First-principles data

| crystal | system | theory | remark | result |
|---|---|---|---|---|
| TaI5 adsorbed on silanol-terminated α-cristobalite SiO2(101), 4.9 single (non-geminal) silanols per nm² | non-dissociative adsorption, θ = 0.61 nm⁻² | r2SCAN+rVV10 | - | shortest Ta_ads–O_surf bond distance 2.30 Å; minimum H-bond length, surface O-H···I (H···acceptor distance) 2.62 Å; largest adsorption-induced change in I-Ta bond length 0.124 Å |
| Ta(NtBu)(NEt2)3 adsorbed on amorphous InGaZnO4 with 6.9 OH per nm² | non-dissociative adsorption, θ = 0.43 nm⁻² | r2SCAN+rVV10 | one small patch, and a learned potential made the glass; the surface is metastable, as it has a lower form; a bond of the surface opens | shortest Ta_ads–O_surf bond distance 2.16 Å; shortest N_ads–Ga_surf bond distance 1.97 Å; minimum H-bond length, surface O-H···N (H···acceptor distance) 1.80 Å; largest adsorption-induced change in Ta-N bond length 0.330 Å; largest adsorption-induced change in C-N bond length 0.047 Å; maximum adsorption-induced C–C bond length change -0.012 Å |
| TaCl5 on amorphous Al2O3 with 7.2 OH/nm² | non-dissociative adsorption, θ = 0.90 nm⁻² | r2SCAN+rVV10 | one small patch, and a learned potential made the glass; the surface is metastable, as it has a lower form; a bond of the surface opens | shortest Ta_ads–O_surf bond distance 1.84 Å; minimum H-bond length, surface O-H···Cl (H···acceptor distance) 1.96 Å; largest adsorption-induced change in Ta-Cl bond length 0.221 Å |